Calculated properties

CuCl(110) surface, reaction Cu(py)* + Cl* → Cu vacancy + CuCl(py)(g) (py = pyridine) at a top Cu atom (originally bonded to 3 Cl), 1.60 nm² cell; rev-vdW-DF2//r2SCAN+rVV10 (remark: not checked against measurements; the whole slab distorted, so it may not be the real surface); desorption energy (E_des) of the etch product: 1.48 eV
Si monovacancy in the vicinity of the Si₀.₇₅Ge₀.₂₅(001)/SiO₂ interface with Si₀.₇₅Ge₀.₂₅ biaxially strained to the Si lattice parameter, 3.5 Å into the Si0.75Ge0.25 from interface 1, at a site bonded to 1 Ge + 3 Si; HISS (remark: one site in one model; a nearby site is lower; a lower state of another sort isn't counted; includes a wider rearrangement of the stack; not converged with the cell's size; the same calculation in HSE06 missed its lab check); effective correlation energy U (negative for negative-U behavior), charge state 0: 0.86 eV; effective correlation energy U (negative for negative-U behavior), charge state -1: 0.50 eV
gaseous Co(CO)(NO)(CNMe), name: carbonyl(methyl isocyanide)(nitrosyl)cobalt; G0W0@ωB97X-D3(BJ)//ωB97X-D3(BJ) (remark: not checked against measurements; spin-contaminated); binding energy of occupied level 25, counted from the highest, with levels of like energy grouped: 30.5 eV; binding energy of occupied level 26, counted from the highest, with levels of like energy grouped: 33.5 eV; binding energy of occupied level 27, counted from the highest, with levels of like energy grouped: 34.5 eV
amorphous Ga-Zn oxide (Ga:Zn = 1:1), O atom (bonded to 1 Ga and 2 Zn; 3.45 Å from the defect) at an O vacancy (charge +2; the missing O was bonded to 2 Ga and 1 Zn; nearest metals Zn at 2.0 Å, Ga at 2.2 Å, Ga at 2.9 Å, Zn at 3.3 Å and Ga at 3.5 Å); LAK on r2SCAN geometries (remark: such values missed their lab check; a learned potential made the glass); C_Q(¹⁷O): 3.71 MHz
SiO₂(101) (α-cristobalite, 4.9 F/nm²), etch step (*O)3SiF + CF3(g) → (*O)2SiF(CF3) + *O• (CF3• breaking the Si-O back bond, from the Si side), 1.63 nm² cell; HSE06-D3(BJ)//r2SCAN+rVV10 (remark: not checked against measurements); reactant adsorption energy (negative if bound): -0.13 eV; reaction energy ΔEr (product relative to isolated reactants): 2.33 eV
ferroelectric orthorhombic hafnium oxide, Ta-Sr pair (Ta_Hf–Sr_Hf), charge -2, spin 1/2, about C1 symmetry, nucleus: Ta with 7 O at 1.90 to 2.30 Å, part of the defect and with the most spin; PBEsol on HSE06 geometries (remark: the electron may be partly the host's own); net unpaired spin inside the atomic Voronoi polyhedron: 0.604 electrons
Pd₂Si (palladium silicide) [P-62m, No. 189], vacancy-mediated migration of Ta, on Pd's site, paired with a vacancy of Pd, rich limits set by the pure elements or spontaneous vacancies, ignoring other compounds; RPBE on r2SCAN geometries (remark: the same calculation in r2SCAN missed its lab check; diffusion in real samples may be far faster); Q with thermal equilibrium vacancies (Pd-rich limit): 2.80 eV; Q with thermal equilibrium vacancies (Si-rich limit): 1.81 eV
SiGe (F-43m) at a substitutional Cd doping level of 7.3×10²⁰ cm⁻³ (Si-site dopant fraction x = 3.12%), ordered alloy, periodic array of neutral dopants, at the undoped r2SCAN lattice, no spin-orbit coupling; LAK on r2SCAN geometries (remark: not checked against measurements; its carriers are neither clearly free nor bound); conduction valley offset ΔEL from the band edge (undoped host): 0.451 eV; L-valley energy relative to the conduction band edge (doped minus undoped): 0.018 eV
5-atom Zn cluster on bare β-Si₃N₄(0001), lowest form found, unreacted with the surface; DFT (PBEsol) (remark: the same calculation in r2SCAN+rVV10 missed its lab check; the intact adatom is only metastable; the surface is metastable, as it has a lower form); binding energy per atom relative to isolated adatoms (positive = bound): 0.25 eV; detachment energy of one atom to an isolated adatom: 0.27 eV
ScAl₇N₈ [Cm, No. 8], substitutional Er on the Sc site, an ordered alloy; HSE06 hybrid DFT; q_max (stable charge states): 1 e; lowest value of q among the stable charge states: 0.00 e
Hf₀.₅Zr₀.₅O₂ with the monoclinic P21/c structure and dual cation substitution by Ba (6.25%) and W (6.25%), stress-free, one quasi-random Hf14Zr14Ba2W2O64 cell; r2SCAN+rVV10; monoclinic angle β: 97.2 °; volume/cation: 36.13 Å³
the reaction SiH3OC(CH3)(CHC(CH3)(O))* → SiH2OC(CH3)(CHC(CH3)(O))* + H* on Ni/Si-terminated NiSi(010) (axes b < a < c); harmonic transition-state theory on r2SCAN+rVV10//rev-vdW-DF2 (remark: the same calculation in rev-vdW-DF2 missed its lab check on barriers; a lower, chelated state may have been missed; the barrier may be too low, as DFT didn't follow the whole path); log10(k1/s⁻¹), forward step, T = 200 °C: 11.4; log10(k1/s⁻¹), forward step, T = 300 °C: 11.7; log10(k1/s⁻¹), forward step, T = 400 °C: 11.9
reaction Co(iPr-amd)2* → Co(iPr-amd)* + iPr-amd* on Si-terminated CoSi2(111) precovered with 6.1 H per nm², 1.49 nm² cell, iPr-amd: N,N'-diisopropylacetamidinate; RPBE//rev-vdW-DF2 (remark: the barrier may be far too high, as the path may not begin at the reactant's lowest pose; a lower path may have been missed; may be bound too weakly, as this method favours another spin; the reactant is unbound in this method, so this means little); barrier height from the adsorbed reactant to the transition state: 0.90 eV
gas-phase dissociation CoFCl(tmeda) → CoFCl + tmeda, tmeda: tetramethylethylenediamine; r2SCAN-D4//ωB97X-D3(BJ) (remark: not checked against measurements); bond dissociation energy D_0: 2.35 eV
bare p(2×2)-reconstructed Si(100) with tilted dimers, reaction Zr(NEtMe)4 → Zr(NEtMe)3* + NEtMe* (dissociative adsorption), 1.18 nm² cell; rev-vdW-DF2//r2SCAN+rVV10 (remark: r2SCAN+rVV10 missed its lab check on barriers; a higher saddle may lie on the way; crowded by its periodic images; the saddle covers only a later part of the step); activation energy from the adsorbed state: 1.27 eV; transition-state energy relative to the separated reactants: -2.67 eV
an extra Ni atom in amorphous SiO2 with one OH group to six Si, charge +1, Fermi level at mid-gap, mean over cells' lowest sites; PBEsol on r2SCAN geometries (remark: not checked against measurements; the glass is a bond-switching model); solution energy with respect to elemental bulk Ni: 2.62 eV; solution energy referenced to the isolated Ni atom: -2.84 eV
near-interfacial V_Si center in a Si₃N₄-on-Si(001) stack, 1.2 Å into the Si from interface 1, at a site bonded to 2 N + 2 Si; TASK (remark: one site in one model; the defect moves or rebonds away from this site; includes a wider rearrangement of the stack; its rebonding leaves an atom further out short of a bond; the same calculation in HSE06 missed its lab check); defect level (0/-1) above EV of silicon: 0.69 eV
a 2-atom Ag cluster on bare RuO2(110), lowest flat-lying form; DFT (PBEsol) (remark: the slab's magnetism may be an artefact); minimum Ag-Ag interatomic distance in the cluster: 2.56 Å; shortest adsorbate–O(surface) distance: 2.16 Å; overall charge state of the cluster from Bader charge analysis: 0.52 e; Hirshfeld-partitioned net spin moment on the supported cluster: 0.0 Bohr magnetons; cluster adhesion energy referenced to the unrelaxed gas-phase cluster in its supported shape (positive means bound): 2.47 eV
H-covered diamond(001)-2×1, reaction SiH3(g) + H* → SiH4(g) (abstraction by a radical) at a surface C atom, 1.01 nm² cell; ωB97M-V//r2SCAN+rVV10 (remark: r2SCAN+rVV10 missed its lab check on barriers); activation energy from the adsorbed state: 0.85 eV; transition-state energy relative to the separated reactants: 0.66 eV; reverse reaction barrier relative to the adsorbed product state: 0.30 eV; Ea,overall incl. desorption (largest energy increase from any state to a later one): 0.85 eV
P-segregated Ru(0001)/TaN(0001) coincidence interface, with TaN in the WC prototype and N-terminated, one solute atom per 1.01 nm², matched at 16:13 surface cells, rotated by 13.9°, TaN strained by 2.2% and 2.2%; RPBE (remark: not checked against measurements; an idealized interface, with no sites tried inside the TaN); solute binding energy at the most stable site relative to a substitutional site in bulk Ru, negative if bound: -1.05 eV
polar Pca2₁ phase of ZrO₂ with 6.25 cat.% Ca and 12.5 cat.% Ta, stress-free, one quasi-random Zr26Ta4Ca2O64 cell; HSE06 hybrid DFT (remark: not checked against measurements); a-axis lattice parameter: 5.269 Å; b lattice parameter: 5.049 Å; c-axis lattice constant: 5.095 Å
amorphous In-Ga oxide (In:Ga = 2:1), O atom (bonded to 3 In and 1 Ga; 2.96 Å from the defect) at an O vacancy (charge 0; the missing O was bonded to 2 In and 1 Ga; nearest metals In at 1.7 Å, Ga at 1.9 Å, In at 2.4 Å, In at 3.4 Å and In at 3.4 Å); LAK on r2SCAN geometries (remark: such values missed their lab check; a learned potential made the glass; it may ionize in a larger cell); C_Q(¹⁷O): 2.21 MHz
Ir diffusion along the Σ5 (310)[001] symmetric tilt grain boundary in fcc Rh; DFT (PBEsol) (remark: the same calculation in r2SCAN missed its lab check; may depend on the cell's width); diffusion activation energy along [1-30], including any defect formation: 1.69 eV; activation energy in the easiest direction minus the bulk value: -2.82 eV; activation energy in the easiest direction minus the bulk value, plus the segregation energy: -2.87 eV
La on Hf's site in a stack of amorphous HfO2 between TiN(001) electrodes, 2.5 Å from the electrode's outer plane at interface 1, at a site bonded to 1 N + 5 O, 8.6×10¹³ per cm²; r2SCAN meta-GGA (remark: one site in one model; includes a wider rearrangement of the stack; another form of the defect shifts it differently; only its sign was checked against measurements); electron barrier shift (positive for an increase in effective work function): 0.38 eV
wurtzite gallium nitride, N-Ge pair (Nᵢ–Ge_Ga), charge +1, C1 but nearly Cs symmetry; PBEsol at r2SCAN's lattice; nitrogen–nitrogen bond distance in the defect centre: 1.336 Å
gas-phase ion-pair formation e⁻ + Zr(SiH3)(NMe2)3 → Zr(NMe2)3⁺ + SiH3⁻ + e⁻; PBE0-D3(BJ)//ωB97X-D3(BJ) (remark: not checked against measurements); thermochemical threshold Eth(0 K): 6.65 eV
Ge(001)–HfO₂ interface, Ge dangling bond (backed by three Ge) with added Cl (charge 0; 0.2 Å into the amorphous HfO2 from the interface; nearest its centre are Cl at 1.1 Å, Ge at 1.1 Å and Ge at 3.0 Å) in a stack; PBEsol on HSE06 geometries (remark: atoms' shifts narrowly missed their lab check; one small model of the interface; includes a wider rearrangement of the stack); defect-induced O 1s BE shift in the initial-state approximation (one atom, 3.8 Å from the defect center): 0.04 eV; defect-induced Hf 4f BE shift in the initial-state approximation (one atom, 3.8 Å from the defect center): 0.13 eV; defect-induced Ge 2p BE shift in the initial-state approximation (one atom, 3.8 Å from the defect center): 0.08 eV; defect-induced O 1s BE shift in the initial-state approximation (one atom, 3.9 Å from the defect center): 0.06 eV; defect-induced initial-state O 1s binding-energy shift for one atom 4.0 Å from the defect center (lower-valued of 2 site types at that distance): -0.21 eV; defect-induced ΔEB(O 1s) (initial state, one atom 4.0 Å from the defect center, higher of 2 distinct values there): 0.22 eV
amorphous oxide with a metal composition of In:Ga:Zn = 1:4:1, O atom (bonded to 1 In and 2 Ga at 1.93 to 2.14 Å), defect-free, quenched sample 5; r2SCAN meta-GGA (remark: such values missed their lab check; a learned potential made the glass); C_Q(¹⁷O): 5.75 MHz; asymmetry ηQ of the quadrupole coupling tensor: 0.11
hydroxylated α-Al2O3(0001), with 15.3 bridging OH per nm², band of the C-H stretch of CH2 bonded to two C (the lower in wavenumber of 2 such; one mode per cell) at the reacting site after the step Ru(chd)(CO)3 → Ru(chd)(CO)2* + CO (chd = 1,3-cyclohexadiene), 1.4 nm² cell; rev-vdW-DF2 (remark: such values missed their lab check in r2SCAN+rVV10; the product may have lower forms); harmonic vibrational frequency: 2904 cm⁻¹
tetragonal (P42/nmc) Hf₀.₅Zr₀.₅O₂ with uncompensated O vacancies on 3.12% of the O sites, clamped to the polar phase's (001) plane at -2% biaxial strain, in its own lowest orientation, one quasi-random Hf16Zr16O62 cell; r2SCAN meta-GGA (remark: not checked against measurements); direction-averaged optical permittivity: 5.32
Zn2SnO4 (P4122) with Ti on 25% of the Sn sites (3.1×10²¹ cm⁻³), periodic array of neutral dopants, at the undoped r2SCAN lattice, site symmetry 2; r2SCAN meta-GGA (remark: not checked against measurements); mean NN distance dNN of Ti: 2.007 Å; distance from Ti to its closest neighboring atom: 1.874 Å; longest bond distance from Ti to its first coordination shell: 2.148 Å; magnitude of the Ti off-centring from the lattice site: 0.11 Å; average nearest-neighbor distance of the replaced atom in the undoped crystal: 2.076 Å
near-interface N_O in an a-Al₂O₃/a-InGaZnO₄ stack, 6.6 Å into the amorphous InGaZnO4 from interface 2, at a site bonded to 2 Ga + 1 In + 1 Zn; HSE06 hybrid DFT (remark: one site in one model; its depth differs with its charge); total spin moment in charge state +1: 0.00 Bohr magnetons; minimum bond length at the N atom (N–O bond), charge state +1: 1.477 Å; atomic charge of N in the intrinsic atomic orbital basis, charge state +1: -0.74 e